C7H7ClO2S (P21/c)
functional: hybrid DFT (HSE06)
calculated minimum direct band gap: 4.81 eV
calculated SOC-corrected band gap: 4.81 eV

Ga2Pd9Sb (P4/mmm)
functional: DFT (r2SCAN)
average net Bader charge per Pd atom: -0.23 e
average net Bader charge per Ga atom: 0.68 e
average net Bader charge per Sb atom: 0.70 e

Li2PbSiSe3S (Cm)
functional: r2SCAN shifted to the HSE06 gap + SOC
calculated onset–gap separation (E_onset − E_gap): 0.02 eV
energy at which direct absorption first reaches 10 per micrometre: 2.40 eV
absorption coefficient at 589 nm from direct transitions: 5.6 per μm
η_max of an ideal 0.5 μm thick solar cell (direct transitions only): 25.0 %

B9CaN (R-3m)
functional: DFT (r2SCAN)
electron DOS effective mass: 1.4 m0
conduction band effective density of states Nc at room temperature: 4e+19 per cm³
energy separation to the next conduction band: 1.78 eV
effective hole mass: 0.38 m0
valence-band density-of-states effective mass: 0.79 m0
effective density of states at the valence band edge at room temperature: 1.8e+19 per cm³

GaNiV (I4mm)
functional: DFT (r2SCAN)
volume-normalized absorption cross section of a small nanosphere in water (400–700 nm): 11 μm²/μm³
volume-normalized absorption cross section of a small nanosphere in water (700–1350 nm): 4.6 μm²/μm³

MgInVO4 (P4122)
functional: r2SCAN+U shifted to the HSE06 gap
n⊥c (λ = 589 nm): 2.08
n (E ∥ c, λ = 589 nm): 2.01

Ba3O9V2Zr (C2)
functional: r2SCAN+U
average Bader volume of Ba: 20.8 Å^3
average Bader volume of Zr: 9.9 Å^3
average Bader volume of V: 7.1 Å^3
average Bader volume of O: 12.5 Å^3

TlRu(SO4)2 (C2/m)
functional: DFT (r2SCAN)
S 3p orbital occupancy per atom: 1.2
S 3p-band center vs. VBM (occupied states): -8.25 eV
O 2p orbital occupancy per atom: 4.8
O 2p-band center vs. VBM (occupied states): -5.09 eV

La11O26V4 (P-1)
functional: hybrid DFT (HSE06)
calculated minimum direct band gap: 0.17 eV

BaI3Tl (R-3)
functional: r2SCAN+rVV10
energy above the convex hull: 87 meV/atom
cohesive energy of the solid: 3.25 eV atom⁻¹
crystal density: 4.79 g cm⁻³
spin-orbit-corrected formation energy per atom: -1.414 eV atom⁻¹

Cs2H4Mg (Pnma)
functional: DFT (r2SCAN)
formation energy: -0.33 eV atom⁻¹

FeO6Sm3 (Cmc21)
functional: r2SCAN+U
E_VBM − E_VBM(opposite spin): 0.22 eV
CBM offset between the two spin channels: 1.28 eV

B3Ba3GaO9 (R-3)
functional: DFT (r2SCAN)
Vzz(Ba): -11.5 ×10²¹ V/m²
quadrupole asymmetry parameter for barium: 0.41
magnitude of CQ(Ba): 65.5 MHz
highest Ba NQR frequency: 33.6 MHz
Vzz(B): 2.72 ×10²¹ V/m²
quadrupole asymmetry parameter for boron: 0.13

Ti2Nb3Mo4 (P-3m1)
functional: DFT (r2SCAN)
elastic tensor component C11: 246 GPa
elastic tensor component C12: 166 GPa
elastic tensor component C13: 155 GPa
elastic tensor component C33: 293 GPa
elastic tensor component C44: 60.4 GPa
elastic tensor component C14: -28.0 GPa

BaGa2GeSe6 (P1)
functional: r2SCAN+rVV10
Vzz(Ba): 1.27 ×10²¹ V/m²
quadrupole asymmetry parameter for barium: 0.78
magnitude of CQ(Ba): 7.23 MHz
highest Ba NQR frequency: 3.97 MHz
Vzz(Ge): 1.03 ×10²¹ V/m²
quadrupole asymmetry parameter for germanium: 0.54

Hf2ZrPt4Sb4 (I-42m)
functional: DFT (r2SCAN)
hole effective mass in the ab plane: 0.42 m0
m*h,∥c: 1.9 m0

Pt2RhSn (P4/mmm)
functional: DFT (r2SCAN)
CIELAB lightness L*: 83
CIELAB a*: 1
CIE 1976 b* coordinate: 3
CIELAB chroma C*: 3

Nb2Ta (Cmmm)
functional: DFT (r2SCAN)
average Bader volume of Ta: 19.0 Å^3
average Bader volume of Nb: 17.5 Å^3

Hg2O7Ta2 (Fd-3m)
functional: r2SCAN shifted to the HSE06 gap
static refractive index n(0): 2.32
optical dielectric constant: 5.39
index of refraction at 589 nm: 2.44
energy at which direct absorption first reaches 1 per micrometre: 2.71 eV
calculated onset–gap separation (E_onset − E_gap): 0.62 eV
energy at which direct absorption first reaches 10 per micrometre: 3.87 eV

MoPd6In (P4/mmm)
functional: DFT (r2SCAN)
elastic tensor component C11: 265 GPa
elastic tensor component C12: 146 GPa
elastic tensor component C13: 145 GPa
elastic tensor component C33: 254 GPa
elastic tensor component C44: 89.3 GPa
elastic tensor component C66: 96.5 GPa

Br2Rb5Te2 (Cmce)
functional: r2SCAN+rVV10
average net Bader charge per Rb atom: 0.79 e
average net Bader charge per Te atom: -1.13 e
average net Bader charge per Br atom: -0.86 e

Br2PdS2Se4 (P-1)
functional: r2SCAN+rVV10
formation energy: -0.14 eV atom⁻¹

BaLa2Ni (R3m)
functional: DFT (r2SCAN)
Ba 5p orbital occupancy per atom: 6.0
occupied Ba 5p band center relative to the Fermi level: -14.46 eV
La 5d orbital occupancy per atom: 2.3
occupied La 5d band center relative to the Fermi level: -1.58 eV
La 4f orbital occupancy per atom: 0.1
occupied La 4f band center relative to the Fermi level: -1.66 eV

Ni2Si2Tb (I4/mmm)
functional: DFT (r2SCAN)
CIELAB lightness L*: 69
CIELAB a*: 9
CIE 1976 b* coordinate: 2
CIELAB chroma C*: 10